Calculated properties

sodium iodide (100) [Fm3̄m]/lutetium nitride (100) [Fm3̄m] / r2SCAN+rVV10 with HSE06 band edges / valence offset (film less substrate) -2.28 eV / conduction offset (film less substrate) 1.12 eV
Fm-3m NaBr(100) on R-3m KErS2(10-14) / r2SCAN+rVV10 with HSE06 band edges (remark: 4f levels left out) / valence offset (film less substrate) -1.52 eV / conduction offset (film less substrate) 0.616 eV
magnesium tungstate (010) [P2/c]/disilicon dinitride oxide (010) [Cmc2₁] / r2SCAN+rVV10 with HSE06 band edges / valence offset (film less substrate) -2.29 eV / conduction offset (film less substrate) -4.13 eV
gallium selenide (0001) [P6̄m2]/magnesium selenide (100) [Fm3̄m] / r2SCAN+rVV10 with HSE06 band edges / valence offset (film less substrate) 0.0139 eV / conduction offset (film less substrate) -0.742 eV